DFT results

| crystal | system | theory | remark | result |
|---|---|---|---|---|
| formation of [Cu(C$_3$H$_4$N$_2$)(OH)(H$_2$O)$_3$]⁺ from [Cu(H$_2$O)$_6$]²⁺ and C$_3$H$_3$N$_2$⁻ with release of 2 H$_2$O in aqueous solution | ligand, in any protonation state: imidazole | ωB97M-V/SMD//B3LYP-D4 with no outer waters | this method missed its lab check; the method's mean absolute error on like measurements is 8.1 log units | log10 of the association constant at 25 °C 18.1; standard Gibbs energy of reaction (Δ$_r$G°) at 25 °C -103.5 kJ mol⁻¹ |
| displacement of one H$_2$O from [Ni(H$_2$O)$_6$]²⁺(aq) by C$_4$H$_4$O$_4$²⁻(aq) to form [Ni(C$_4$H$_4$O$_4$)(H$_2$O)$_5$](aq) | ligand, in any protonation state: succinate | ωB97M-V/SMD//B3LYP-D4 with 12 explicit outer waters | this method missed its lab check; the method's mean absolute error on like measurements is 1.8 log units | log10 of the association constant at 25 °C 7.0; standard Gibbs energy of reaction (Δ$_r$G°) at 25 °C -39.8 kJ mol⁻¹ |
| the aqueous equilibrium [Ru(H2O)6]³⁺ + C4H4O6²⁻ ⇌ [Ru(C4H4O6)(H2O)4]⁺ + 2 H2O | ligand, in any protonation state: L-tartrate | r²SCAN-D4/SMD//B3LYP-D4 with no outer waters | the same calculation in ωB97M-V/SMD missed its lab check; the method's mean absolute error on like measurements is 8.8 log units | log10 of the association constant at 25 °C 26.4 |
| [Ga(H$_2$O)$_6$]³⁺(aq) + CH$_2$N$_5$⁻(aq) ⇌ [Ga(CH$_3$N$_5$)(OH)(H$_2$O)$_4$]²⁺(aq) + H$_2$O | ligand, in any protonation state: 5-aminotetrazolate | LC-ωPBE-D3(BJ)/SMD//B3LYP-D4 with no outer waters | the same calculation in ωB97M-V/SMD missed its lab check; the method's mean absolute error on like measurements is 8.8 log units | log10 of the association constant at 25 °C 16.7 |
| reaction of [Cu(H$_2$O)$_4$]⁺ with C$_4$H$_4$NO$_2$⁻ in water yielding dissolved [Cu(C$_4$H$_4$NO$_2$)(H$_2$O)] plus 3 H$_2$O | ligand, in any protonation state: succinimidate | DLPNO-CCSD(T)/CBS//B3LYP-D4 plus ωB97M-V/SMD solvation with no outer waters | the same calculation in ωB97M-V/SMD missed its lab check; the method's mean absolute error on like measurements is 9.5 log units | log10 of the association constant at 25 °C 16.6 |
| solution-phase equilibrium C$_3$H$_5$O$_3$⁻ + [Co(H$_2$O)$_6$]²⁺ ⇌ [Co(C$_3$H$_5$O$_3$)(H$_2$O)$_5$]⁺ + H$_2$O (solvent: water) | ligand, in any protonation state: L-lactate | ωB97M-V/C-PCM//B3LYP-D4 with no outer waters | the same calculation in ωB97M-V/SMD missed its lab check | log10 of the association constant at 25 °C 9.3 |
| reaction [Ca(H$_2$O)$_8$]²⁺ + C$_2$H$_6$O$_7$P$_2$²⁻ ⇌ [Ca(C$_2$H$_6$O$_7$P$_2$)(H$_2$O)$_5$] + 3 H$_2$O in aqueous solution | ligand, in any protonation state: 1-hydroxyethane-1,1-diphosphonate | r²SCAN-D4/SMD//B3LYP-D4 with 12 explicit outer waters | the same calculation in ωB97M-V/SMD missed its lab check; the method's mean absolute error on like measurements is 1.9 log units | log10 of the association constant at 25 °C 6.3 |
| ligand-exchange equilibrium [Pb(NH$_3$)(H$_2$O)$_5$]²⁺ + NH$_3$ ⇌ [Pb(NH$_3$)$_2$(H$_2$O)$_2$]²⁺ + 3 H$_2$O in water | - | ωB97M-V/C-PCM//B3LYP-D4 with no outer waters | the same calculation in ωB97M-V/SMD missed its lab check | log10 of the association constant at 25 °C 2.0 |
| complex formation step C$_2$H$_3$N$_3$ + [In(C$_2$H$_3$N$_3$)(H$_2$O)$_5$]³⁺ ⇌ [In(C$_2$H$_3$N$_3$)$_2$(H$_2$O)$_4$]³⁺ + H$_2$O in aqueous medium | ligand, in any protonation state: 1,2,4-triazole | ωB97M-V/C-PCM//B3LYP-D4 with no outer waters | the same calculation in ωB97M-V/SMD missed its lab check | log10 of the association constant at 25 °C 6.1 |
| ligand substitution in water (SO$_4$²⁻ + [Sc(H$_2$O)$_7$]³⁺ ⇌ [Sc(SO$_4$)(H$_2$O)$_5$]⁺ + 2 H$_2$O) | ligand, in any protonation state: sulfate | r²SCAN-D4/SMD//B3LYP-D4 with no outer waters | the same calculation in ωB97M-V/SMD missed its lab check; the method's mean absolute error on like measurements is 8.8 log units | log10 of the association constant at 25 °C 19.7 |
| complex formation step NH$_3$ + [Fe(H$_2$O)$_6$]³⁺ ⇌ [Fe(NH$_3$)(H$_2$O)$_5$]³⁺ + H$_2$O in aqueous medium | - | r²SCAN-D4/SMD//B3LYP-D4 with no outer waters | the same calculation in ωB97M-V/SMD missed its lab check; the method's mean absolute error on like measurements is 8.8 log units | log10 of the association constant at 25 °C 7.1 |
| complex-formation step [Cu(H$_2$PO$_4$)(H$_2$O)$_4$]⁺ + H$_2$PO$_4$⁻ → [Cu(H$_2$PO$_4$)$_2$(H$_2$O)$_3$] + H$_2$O in aqueous medium | ligand, in any protonation state: phosphate | r²SCAN-D4/SMD//B3LYP-D4 with 12 explicit outer waters | the same calculation in ωB97M-V/SMD missed its lab check; the method's mean absolute error on like measurements is 1.9 log units | log10 of the association constant at 25 °C 3.0 |
| the aqueous equilibrium [In(NH2OH)2(H2O)4]³⁺ + NH2OH ⇌ [In(NH2OH)3(H2O)3]³⁺ + H2O | ligand, in any protonation state: hydroxylamine | ωB97M-V/C-PCM//B3LYP-D4 with no outer waters | the same calculation in ωB97M-V/SMD missed its lab check | log10 of the association constant at 25 °C 4.4 |
| complex formation equilibrium NH$_3$ + [Co(NH$_3$)$_5$(H$_2$O)]²⁺ ⇌ [Co(NH$_3$)$_6$]²⁺ + H$_2$O in aqueous medium | - | ωB97M-V/SMD//B3LYP-D4 with no outer waters | this method missed its lab check; the method's mean absolute error on like measurements is 8.1 log units | log10 of the association constant at 25 °C 1.7; standard Gibbs energy of reaction (Δ$_r$G°) at 25 °C -9.5 kJ mol⁻¹ |
| reaction of [Zn(H$_3$SiO$_4$)(H$_2$O)$_5$]⁺ with H$_3$SiO$_4$⁻ in water yielding dissolved [Zn(H$_3$SiO$_4$)$_2$(H$_2$O)$_3$] plus 2 H$_2$O | ligand, in any protonation state: silicate | PBE0-D3(BJ)/SMD//B3LYP-D4 with no outer waters | the same calculation in ωB97M-V/SMD missed its lab check; the method's mean absolute error on like measurements is 8.8 log units | log10 of the association constant at 25 °C 9.8 |
| the aqueous equilibrium [Zn(H2O)6]²⁺ + C4H5NO4²⁻ ⇌ [Zn(C4H5NO4)(H2O)3] + 3 H2O | ligand, in any protonation state: iminodiacetate | ωB97M-V/SMD//B3LYP-D4 with 12 explicit outer waters | this method missed its lab check; the method's mean absolute error on like measurements is 1.8 log units; a structure keeps a stray imaginary mode | log10 of the association constant at 25 °C 14.1; standard Gibbs energy of reaction (Δ$_r$G°) at 25 °C -80.2 kJ mol⁻¹ |